Simulation summary

formula  space group  system  method  remark  result  measured
GaAlBAs<sub>3</sub>  Cm, no. 8  -  r2SCAN  -  bulk elastic modulus 88 GPa  -
Al<sub>5</sub>P<sub>2</sub>AsSb<sub>2</sub>  I-4m2, no. 119  -  HSE06  -  calculated E<sub>gap</sub> 1.41 eV  -
Pd<sub>2</sub>CuAuZn  Cmcm, no. 63  at the lattice parameters of Pd<sub>2</sub>AgAuZn  HSE12s  -  calculated E<sub>gap</sub> 0.00 eV  -
fcc cobalt  -  uniaxial strain ∥ [001]: -3%  LDA  -  magnetic moment per atom 1.48 μB/atom  unstrained Co (fcc, Fm-3m): saturation moment per atom 1.7 μB (bulk phase value)
MnNbO<sub>3</sub>  R-3c, no. 167  collinear AFM, moments changing sign from one (0001) plane to the next  HSE06  -  largest atomic spin magnetic moment 4.541 μB  -
CoNi<sub>2</sub>Cd  P4/mmm, no. 123  -  PET-OMat-S (machine-learned potential)  -  cell volume per atom 13.0 Å3/atom  -
gamma′-AlCo<sub>3</sub>  -  -  PBEsol  doubtful  D(E) averaged from about 0.2 eV below to about 0.2 eV above E<sub>F</sub> 1.540 states/eV per atom; near-E<sub>F</sub> spin polarization -85.11 %; largest atomic spin magnetic moment 1.349 μB  -
BaNiPb<sub>3</sub>  I4mm, no. 107  -  PBEsol  -  cell volume per atom 27.3 Å3/atom  -
NaScSn<sub>2</sub>O<sub>6</sub>  R3, no. 146  -  HSE06  -  calculated minimum direct energy gap 4.170 eV; directionally averaged hole effective mass (harmonic mean) 3.188 m_e  -
PdNi<sub>2</sub>InSb  P3m1, no. 156  (0001) plane strained biaxially by +3%  MACE-MPA-0 (machine-learned potential)  -  energy relative to the unstrained structure 21.24 meV per atom; average in-plane normal stress (+ tensile, − compressive) 6.368 GPa  -
potassium hexafluoroantimonate (KSbF<sub>6</sub>)  Fm-3m, no. 225  under uniaxial strain of +1.5% in the [001] direction, other dimensions fixed  HSE06@PBE  -  calculated minimum direct energy gap 7.811 eV  -
RuNi<sub>2</sub>Cu<sub>3</sub>  Pm, no. 6  (010) plane strained biaxially by -1%  PBEsol  -  cell volume per atom 11.3 Å3/atom  -
Ta<sub>2</sub>Se<sub>3</sub>  P2<sub>1</sub>/m, no. 11  uniaxial strain ∥ [100]: +1.5%  r2SCAN  -  maximum distance from Se to its first-shell neighbors 3.163 Å  -
MgZrO3  P4mm  -  r2SCAN  -  conduction-band effective mass 0.46 m_e  -
Fe<sub>4</sub>Pd<sub>4</sub>Pt<sub>5</sub>  I4/m, no. 87  -  SCAN+rVV10  -  magnetic moment per atom 1.27 μB/atom  -
YFe<sub>3</sub>B<sub>4</sub>O<sub>12</sub>  R32, no. 155  at 16 GPa  PBEsol  -  magnetic moment per atom 0.75 μB/atom  -
ordered Si<sub>0.125</sub>Ge<sub>0.875</sub>  P-4m2, no. 115  at 3 GPa  Tersoff (force field)  -  cell volume per atom 21.5 Å3/atom  -
V<sub>3</sub>WCo<sub>4</sub>Ge<sub>4</sub>  Pm, no. 6  -  HSE06  -  D(E) averaged from about 0.4 eV below to about 0.4 eV above E<sub>F</sub> 0.341 states/eV per atom  -
Ti<sub>2</sub>AsPSe<sub>8</sub>  C2/m, no. 12  -  r2SCAN+D3(BJ)  -  cell volume per atom 22.3 Å3/atom  -
LaCuSe3  R-3c  -  HSE06  doubtful: it includes the strain energy of another functional's geometry  ΔH<sub>f</sub> -1.09 eV per atom  -
ZnSiCl<sub>6</sub>  R-3, no. 148  -  GW (G0W0@r2SCAN)  -  calculated minimum direct energy gap 4.668 eV  -
AsS<sub>3</sub>F  Pc, no. 7  -  PET-MAD-S 1.6+D3(BJ) (machine-learned potential)  -  minimum optical phonon frequency ω<sub>min</sub> at the Γ point (imaginary modes negative) 52.07 1/cm  -
Cd2Zn4S3Se3  P3m1  -  EV93  -  directionally averaged hole effective mass (harmonic mean) 0.503 m_e  -
Ag<sub>2</sub>Te<sub>2</sub>Se  C2/m, no. 12  (001) plane strained biaxially by -1.5%  PBEsol  -  D(E) averaged from about 0.2 eV below to about 0.2 eV above E<sub>F</sub> 0.508 states/eV per atom; average in-plane normal stress (+ tensile, − compressive) -0.617 GPa  -
Hf<sub>2</sub>SnS<sub>5</sub>Se  P3m1, no. 156  -  r2SCAN+rVV10  -  calculated E<sub>gap</sub> 0.84 eV  -
KBaP  F-43m, no. 216  -  SOGGA  -  cell volume per atom 35.3 Å3/atom  -
CsMnVCl6  P312  -  MACE-MPA-0 (machine-learned potential)  -  minimum optical phonon frequency ω<sub>min</sub> at the Γ point (imaginary modes negative) 42.60 1/cm  -
Ir<sub>8</sub>Ni<sub>3</sub>  C2/m, no. 12  at 7.5 GPa  LDA  -  D(E) averaged from about 0.4 eV below to about 0.4 eV above E<sub>F</sub> 1.164 states/eV per atom  -
ZrTiGe<sub>2</sub>Se<sub>2</sub>  P4mm, no. 99  -  r2SCAN  -  bulk elastic modulus 110 GPa  -
LaNiO<sub>2</sub>  P4/mmm, no. 123  at 5 GPa  HSEsol  -  magnetic moment per atom 0.24 μB/atom  -
V<sub>3</sub>Mo<sub>2</sub>Cr<sub>4</sub>  P-3m1, no. 164  [1-100], [11-20] shear strain component = +1.5%  r2SCAN  -  calculated E<sub>gap</sub> 0.00 eV  -
Pb2MgZnS4  Pm  on the lattice of Pb2MgZnSe4  PBEsol  doubtful: a control may not isolate what it is meant to, or may not be quite as described  conduction-band effective mass 0.53 m_e  -